[LAK on r²SCAN geometries] amorphous InGaZnO4, In atom (neighbours O at 2.03, 2.08, 2.11 and 2.21 Å; nearest metal Ga at 2.95 Å; 2.33 Å from the defect) at an O vacancy (charge +1; the missing O was bonded to 1 In and 2 Ga; nearest metals Ga at 2.2 Å, In at 2.3 Å, Ga at 2.9 Å, In at 2.9 Å and Zn at 3.6 Å) (remark: a learned potential made the glass; this form is never the stable one in HSE06): net s spin on the atom (in its PAW sphere) = 0.059 electrons, net p spin on the atom (in its PAW sphere) = 0.057 electrons, net d spin on the atom (in its PAW sphere) = 0.016 electrons
[LAK on r²SCAN geometries] amorphous phase of In-Ga-Zn-O with 2:1:2 cation stoichiometry, In atom (neighbours O at 2.06, 2.11, 2.12, 2.14 and 2.18 Å; nearest metal Zn at 3.00 Å; 4.64 Å from the defect) at an O vacancy (charge +1; the missing O was bonded to 3 In and 1 Zn; nearest metals In at 2.0 Å, Zn at 2.1 Å, In at 2.2 Å, In at 2.6 Å and Zn at 3.6 Å) (remark: a learned potential made the glass; this form is never the stable one in HSE06): net s spin on the atom (in its PAW sphere) = 0.003 electrons, net p spin on the atom (in its PAW sphere) = 0.004 electrons, net d spin on the atom (in its PAW sphere) = 0.001 electrons
[LAK on r²SCAN geometries] amorphous phase of In-Ga-Zn-O with 1:1:2 cation stoichiometry, O atom (neighbours Zn at 1.97 Å (which has 4 O), Zn at 2.06 Å (4 O), In at 2.16 Å (6 O), In at 2.26 Å (6 O); 3.02 Å from the defect) at an O vacancy (charge +1; the missing O was bonded to 2 In and 2 Zn; nearest metals Zn at 1.7 Å, In at 2.3 Å, In at 2.8 Å, Zn at 3.1 Å and Ga at 3.1 Å) (remark: a learned potential made the glass; it may ionize in a larger cell; this form is never the stable one in HSE06): net s spin on the atom (in its PAW sphere) = 0.008 electrons, net p spin on the atom (in its PAW sphere) = 0.047 electrons
[LAK on r²SCAN geometries] In-Zn-O in the amorphous phase (In:Zn at. ratio 1:5), O atom (neighbours Zn at 1.99 Å (which has 4 O), Zn at 2.06 Å (5 O), In at 2.10 Å (5 O), In at 2.19 Å (4 O); 3.26 Å from the defect) at an O vacancy (charge +1; the missing O was bonded to 2 In and 2 Zn; nearest metals In at 2.0 Å, Zn at 2.1 Å, In at 2.5 Å, Zn at 2.6 Å and Zn at 3.4 Å) (remark: a learned potential made the glass; it may ionize in a larger cell; this form is never the stable one in HSE06): net s spin on the atom (in its PAW sphere) = 0.009 electrons, net p spin on the atom (in its PAW sphere) = 0.056 electrons
[r2SCAN] amorphous phase of In-Ga-Zn-O with 4:1:1 cation stoichiometry, O atom (neighbours Ga at 1.93 Å (which has 4 O), In at 2.07 Å (4 O), In at 2.27 Å (6 O), In at 2.51 Å (6 O); 3.47 Å from the defect) at an O vacancy (charge +1; the missing O was bonded to 3 In and 2 Zn; nearest metals In at 2.4 Å, Zn at 2.4 Å, In at 2.5 Å, Zn at 2.5 Å and In at 2.6 Å) (remark: a learned potential made the glass; it may ionize in a larger cell; this form is never the stable one in HSE06): net s spin on the atom (in its PAW sphere) = 0.005 electrons, net p spin on the atom (in its PAW sphere) = 0.048 electrons
[r2SCAN] amorphous phase of In-Ga-Zn-O with 1:4:1 cation stoichiometry, Ga atom (neighbours O at 1.93, 1.96, 1.98 and 2.04 Å; nearest metal Ga at 2.81 Å; 1.82 Å from the defect) with the most spin in its sphere at an O vacancy (charge +1; the missing O was bonded to 1 In, 2 Ga and 1 Zn; nearest metals Ga at 1.8 Å, In at 2.3 Å, Zn at 2.7 Å, Ga at 2.8 Å and Zn at 3.2 Å) (remark: a learned potential made the glass; this form is never the stable one in HSE06): net s spin on the atom (in its PAW sphere) = 0.093 electrons, net p spin on the atom (in its PAW sphere) = 0.088 electrons, net d spin on the atom (in its PAW sphere) = 0.011 electrons
[HSE06 on r²SCAN geometries] amorphous phase of In-Ga-Zn-O with 1:3:6 cation stoichiometry, Ga atom (neighbours O at 1.85, 1.85 and 1.88 Å; nearest metal Zn at 2.79 Å; 1.74 Å from the defect) with the most spin in its sphere at an O vacancy (charge +1; the missing O was bonded to 1 Ga and 2 Zn; nearest metals Zn at 1.7 Å, Ga at 1.7 Å, Zn at 2.3 Å, Zn at 2.6 Å and Ga at 3.3 Å) (remark: a learned potential made the glass; this form is never the stable one in HSE06): net s spin on the atom (in its PAW sphere) = 0.083 electrons, net p spin on the atom (in its PAW sphere) = 0.107 electrons, net d spin on the atom (in its PAW sphere) = 0.009 electrons
[HSE06 on r²SCAN geometries] Ga-Zn-O in the amorphous phase (Ga:Zn at. ratio 1:1), Ga atom (neighbours O at 1.84, 1.84, 1.85 and 1.91 Å; nearest metal Ga at 3.12 Å; 4.7 Å from the defect) at an O vacancy (charge +1; the missing O was bonded to 2 Ga and 1 Zn; nearest metals Ga at 1.6 Å, Zn at 2.6 Å, Ga at 2.7 Å, Ga at 3.1 Å and Zn at 3.2 Å) (remark: a learned potential made the glass; this form is never the stable one in HSE06): net s spin on the atom (in its PAW sphere) = 0.001 electrons, net p spin on the atom (in its PAW sphere) = 0.001 electrons, net d spin on the atom (in its PAW sphere) = 0.001 electrons
[r2SCAN] amorphous In-Ga oxide (In:Ga = 1:1), In atom (neighbours O at 2.14, 2.15, 2.16, 2.18, 2.18 and 2.24 Å; nearest metal Ga at 3.04 Å; 4.72 Å from the defect) at an O vacancy (charge +1; the missing O was bonded to 2 In and 1 Ga; nearest metals Ga at 1.7 Å, In at 1.9 Å, In at 2.7 Å, Ga at 3.1 Å and Ga at 3.2 Å) (remark: a learned potential made the glass; this form is never the stable one in HSE06): net s spin on the atom (in its PAW sphere) = 0.002 electrons, net p spin on the atom (in its PAW sphere) = 0.002 electrons, net d spin on the atom (in its PAW sphere) = 0.001 electrons
[r2SCAN] amorphous phase of In-Ga-Zn-O with 2:1:1 cation stoichiometry, In atom (neighbours O at 2.13, 2.16, 2.28, 2.29 and 2.39 Å; nearest metal Ga at 3.21 Å; 1.94 Å from the defect) with the most spin in its sphere at an O vacancy (charge +1; the missing O was bonded to 3 In and 1 Ga; nearest metals In at 1.9 Å, In at 2.0 Å, Ga at 2.4 Å, In at 2.8 Å and Zn at 3.3 Å) (remark: a learned potential made the glass; it may ionize in a larger cell; this form is never the stable one in HSE06): net s spin on the atom (in its PAW sphere) = 0.127 electrons, net p spin on the atom (in its PAW sphere) = 0.061 electrons, net d spin on the atom (in its PAW sphere) = 0.002 electrons
[LAK on r²SCAN geometries] amorphous phase of In-Ga-Zn-O with 1:3:2 cation stoichiometry, O atom (neighbours Ga at 1.79 Å (which has 3 O), Ga at 1.99 Å (5 O), In at 2.14 Å (5 O); 2.1 Å from the defect) at an O vacancy (charge +1; the missing O was bonded to 2 Ga and 1 Zn; nearest metals Zn at 2.0 Å, Ga at 2.3 Å, Ga at 2.4 Å, Ga at 3.0 Å and In at 3.4 Å) (remark: a learned potential made the glass; this form is never the stable one in HSE06): net s spin on the atom (in its PAW sphere) = 0.008 electrons, net p spin on the atom (in its PAW sphere) = 0.070 electrons
[LAK on r²SCAN geometries] Ga-Zn-O in the amorphous phase (Ga:Zn at. ratio 5:1), H atom (neighbours Ga at 1.62 Å (which has 3 O), Ga at 1.95 Å (3 O); nearest O at 2.70 and 2.72 Å) at an O vacancy holding one H (charge 0; as H on metal; the missing O was bonded to 3 Ga; nearest metals Ga at 1.7 Å, Ga at 2.2 Å, Ga at 2.3 Å, Zn at 3.2 Å and Ga at 3.5 Å) (remark: a learned potential made the glass; this form is never the stable one in HSE06): net s spin on the atom (in its PAW sphere) = 0.006 electrons
[LAK on r²SCAN geometries] In-Ga-O in the amorphous phase (In:Ga at. ratio 1:2), In atom (neighbours O at 2.11, 2.12, 2.16, 2.22 and 2.29 Å; nearest metal In at 3.28 Å; 5.09 Å from the defect) at an O vacancy (charge +1; the missing O was bonded to 2 In and 1 Ga; nearest metals Ga at 1.9 Å, In at 2.7 Å, Ga at 3.0 Å, Ga at 3.2 Å and In at 3.2 Å) (remark: a learned potential made the glass; it may ionize in a larger cell; this form is never the stable one in HSE06): net s spin on the atom (in its PAW sphere) = 0.006 electrons, net p spin on the atom (in its PAW sphere) = 0.000 electrons, net d spin on the atom (in its PAW sphere) = 0.000 electrons
[LAK on r²SCAN geometries] amorphous phase of In-Ga-Zn-O with 3:1:1 cation stoichiometry, In atom (neighbours O at 2.10, 2.18, 2.21 and 2.21 Å; nearest metal In at 3.06 Å; 1.88 Å from the defect) with the most spin in its sphere at an O vacancy holding one H (charge 0; as H on metal; the missing O was bonded to 3 In; nearest metals In at 1.9 Å, In at 2.1 Å, In at 2.5 Å, Zn at 2.6 Å and In at 3.6 Å) (remark: a learned potential made the glass; this form is never the stable one in HSE06): net s spin on the atom (in its PAW sphere) = 0.088 electrons, net p spin on the atom (in its PAW sphere) = 0.089 electrons, net d spin on the atom (in its PAW sphere) = 0.003 electrons
[LAK on r²SCAN geometries] amorphous phase of In-Ga-Zn-O with 1:2:1 cation stoichiometry, Ga atom (neighbours O at 1.84, 1.89, 1.94, 2.04 and 2.04 Å; nearest metal Zn at 2.83 Å; 4.02 Å from the defect) at an O vacancy holding one H (charge 0; as H on metal; the missing O was bonded to 2 Ga and 1 Zn; nearest metals Ga at 1.6 Å, Zn at 2.1 Å, Ga at 2.3 Å, Ga at 3.1 Å and Zn at 3.1 Å) (remark: a learned potential made the glass; this form is never the stable one in HSE06): net s spin on the atom (in its PAW sphere) = 0.001 electrons, net p spin on the atom (in its PAW sphere) = 0.002 electrons, net d spin on the atom (in its PAW sphere) = 0.001 electrons
[LAK on r²SCAN geometries] amorphous Ga2O3, Ga atom (neighbours O at 1.88, 1.92 and 1.93 Å; nearest metal Ga at 3.06 Å; 1.87 Å from the defect) with the most spin in its sphere at an O vacancy (charge +1; the missing O was bonded to 3 Ga; nearest metals Ga at 1.9 Å, Ga at 2.4 Å, Ga at 3.0 Å, Ga at 3.2 Å and Ga at 3.7 Å) (remark: a learned potential made the glass; this form is never the stable one in HSE06): net s spin on the atom (in its PAW sphere) = 0.202 electrons, net p spin on the atom (in its PAW sphere) = 0.128 electrons, net d spin on the atom (in its PAW sphere) = -0.003 electrons
[LAK on r²SCAN geometries] amorphous Ga-Zn oxide (Ga:Zn = 1:2), Ga atom (neighbours O at 1.87, 1.88, 2.08 and 2.09 Å; nearest metal Zn at 2.85 Å; 1.94 Å from the defect) with the most spin in its sphere at an O vacancy (charge +1; the missing O was bonded to 1 Ga and 3 Zn; nearest metals Ga at 1.9 Å, Zn at 2.2 Å, Zn at 2.3 Å, Zn at 2.5 Å and Zn at 3.5 Å) (remark: a learned potential made the glass; it may ionize in a larger cell; this form is never the stable one in HSE06): net s spin on the atom (in its PAW sphere) = 0.131 electrons, net p spin on the atom (in its PAW sphere) = 0.086 electrons, net d spin on the atom (in its PAW sphere) = 0.000 electrons
[LAK on r²SCAN geometries] In-Ga-O in the amorphous phase (In:Ga at. ratio 1:5), Ga atom (neighbours O at 1.78, 1.81 and 1.81 Å; H at 1.88 Å; nearest metal In at 3.06 Å; 1.88 Å from the defect) at an O vacancy holding two H (charge +1; as H2; the missing O was bonded to 1 In and 2 Ga; nearest metals Ga at 1.9 Å, Ga at 2.2 Å, In at 2.4 Å, Ga at 3.3 Å and Ga at 3.6 Å) (remark: a learned potential made the glass; this form is never the stable one in HSE06): net s spin on the atom (in its PAW sphere) = 0.011 electrons, net p spin on the atom (in its PAW sphere) = 0.027 electrons, net d spin on the atom (in its PAW sphere) = 0.014 electrons
[LAK on r²SCAN geometries] amorphous In-Ga-Zn oxide (In:Ga:Zn = 5:1:6), In atom (neighbours O at 2.11, 2.12, 2.14 and 2.19 Å; nearest metal Zn at 3.08 Å; 1.71 Å from the defect) with the most spin in its sphere at an O vacancy (charge +1; the missing O was bonded to 4 In; nearest metals In at 1.7 Å, In at 2.2 Å, In at 2.3 Å, In at 2.4 Å and Zn at 3.7 Å) (remark: a learned potential made the glass; it may ionize in a larger cell; this form is never the stable one in HSE06): net s spin on the atom (in its PAW sphere) = 0.083 electrons, net p spin on the atom (in its PAW sphere) = 0.051 electrons, net d spin on the atom (in its PAW sphere) = 0.003 electrons
[HSE06 on r²SCAN geometries] amorphous phase of In-Ga-Zn-O with 4:2:3 cation stoichiometry, In atom (neighbours O at 2.13, 2.15, 2.16, 2.18, 2.37 and 2.39 Å; nearest metal Zn at 3.19 Å; 4.53 Å from the defect) at interstitial H (charge 0; as H on metal; nearest metals Zn at 1.8 Å, In at 2.0 Å, Zn at 3.1 Å, In at 3.1 Å and Zn at 3.1 Å) (remark: a learned potential made the glass; the structure isn't a minimum in HSE06; this form is never the stable one in HSE06): net s spin on the atom (in its PAW sphere) = -0.004 electrons, net p spin on the atom (in its PAW sphere) = -0.001 electrons, net d spin on the atom (in its PAW sphere) = 0.003 electrons
[HSE06 on r²SCAN geometries] In-Zn-O in the amorphous phase (In:Zn at. ratio 5:1), In atom (neighbours O at 2.08, 2.16, 2.18, 2.19 and 2.33 Å; nearest metal Zn at 3.12 Å; 2.14 Å from the defect) at an O vacancy (charge +1; the missing O was bonded to 3 In; nearest metals In at 1.9 Å, In at 2.0 Å, In at 2.1 Å, In at 3.5 Å and In at 3.8 Å) (remark: a learned potential made the glass; it may ionize in a larger cell; this form is never the stable one in HSE06): net s spin on the atom (in its PAW sphere) = 0.021 electrons, net p spin on the atom (in its PAW sphere) = 0.012 electrons, net d spin on the atom (in its PAW sphere) = 0.005 electrons
[LAK on r²SCAN geometries] amorphous phase of In-Ga-Zn-O with 3:1:2 cation stoichiometry, In atom (neighbours O at 2.07, 2.10, 2.11, 2.21 and 2.41 Å; nearest metal Zn at 3.01 Å; 2.28 Å from the defect) at an O vacancy (charge +1; the missing O was bonded to 4 In; nearest metals In at 1.9 Å, In at 2.2 Å, In at 2.3 Å, In at 2.4 Å and Ga at 3.4 Å) (remark: a learned potential made the glass; it may ionize in a larger cell): net s spin on the atom (in its PAW sphere) = 0.002 electrons, net p spin on the atom (in its PAW sphere) = 0.000 electrons, net d spin on the atom (in its PAW sphere) = 0.004 electrons
[HSE06 on r²SCAN geometries] amorphous In-Zn oxide (In:Zn = 1:3), Zn atom (neighbours O at 1.90, 1.91 and 1.99 Å; H at 1.70 Å; nearest metal Zn at 2.78 Å; 1.7 Å from the defect) at an O vacancy holding two H (charge +1; as two H on metals; the missing O was bonded to 2 In and 2 Zn; nearest metals Zn at 1.8 Å, Zn at 2.4 Å, In at 2.5 Å, In at 2.6 Å and Zn at 2.7 Å) (remark: a learned potential made the glass; the structure isn't a minimum in HSE06; this form is never the stable one in HSE06): net s spin on the atom (in its PAW sphere) = -0.016 electrons, net p spin on the atom (in its PAW sphere) = 0.014 electrons, net d spin on the atom (in its PAW sphere) = 0.073 electrons
[LAK on r²SCAN geometries] Ga-Zn-O in the amorphous phase (Ga:Zn at. ratio 1:5), O atom (neighbours Ga at 1.81 Å (which has 4 O), Zn at 1.91 Å (3 O), Zn at 1.95 Å (4 O); 5.72 Å from the defect) at an O vacancy holding one H (charge 0; as H on metal; the missing O was bonded to 4 Zn; nearest metals Zn at 1.8 Å, Zn at 1.8 Å, Zn at 2.2 Å, Zn at 2.7 Å and Zn at 3.3 Å) (remark: a learned potential made the glass; it may ionize in a larger cell; this form is never the stable one in HSE06): net s spin on the atom (in its PAW sphere) = 0.002 electrons, net p spin on the atom (in its PAW sphere) = 0.039 electrons
[LAK on r²SCAN geometries] In-Ga-O in the amorphous phase (In:Ga at. ratio 3:1), In atom (neighbours O at 2.07, 2.16, 2.18, 2.31 and 2.37 Å; nearest metal In at 3.23 Å; 2.38 Å from the defect) at an O vacancy (charge +1; the missing O was bonded to 4 In; nearest metals In at 2.2 Å, In at 2.3 Å, In at 2.3 Å, In at 2.4 Å and In at 3.6 Å) (remark: a learned potential made the glass; it may ionize in a larger cell; this form is never the stable one in HSE06): net s spin on the atom (in its PAW sphere) = 0.011 electrons, net p spin on the atom (in its PAW sphere) = 0.008 electrons, net d spin on the atom (in its PAW sphere) = 0.005 electrons
[HSE06 on r²SCAN geometries] amorphous In-Ga-Zn oxide (In:Ga:Zn = 1:1:4), Zn atom (neighbours O at 1.84, 1.98 and 2.02 Å; nearest metal Ga at 2.76 Å; 1.71 Å from the defect) at an O vacancy (charge +1; the missing O was bonded to 1 Ga and 3 Zn; nearest metals Ga at 1.7 Å, Zn at 1.7 Å, Zn at 2.2 Å, Zn at 2.6 Å and Zn at 2.9 Å) (remark: a learned potential made the glass; this form is never the stable one in HSE06): net s spin on the atom (in its PAW sphere) = 0.004 electrons, net p spin on the atom (in its PAW sphere) = 0.029 electrons, net d spin on the atom (in its PAW sphere) = 0.025 electrons
[LAK on r²SCAN geometries] amorphous In-Ga-Zn oxide (In:Ga:Zn = 3:2:1), In atom (neighbours O at 2.03, 2.05, 2.10 and 2.10 Å; nearest metal Zn at 3.08 Å; 2.24 Å from the defect) at an O vacancy (charge +1; the missing O was bonded to 3 In; nearest metals In at 2.1 Å, In at 2.2 Å, In at 2.3 Å, Ga at 3.0 Å and Ga at 3.4 Å) (remark: a learned potential made the glass; it may ionize in a larger cell; this form is never the stable one in HSE06): net s spin on the atom (in its PAW sphere) = 0.008 electrons, net p spin on the atom (in its PAW sphere) = 0.006 electrons, net d spin on the atom (in its PAW sphere) = 0.006 electrons